Simulation summary

orthorhombic Cu3Ti (Pmmn)
functional: HSE
calculated energy gap: 0.0 eV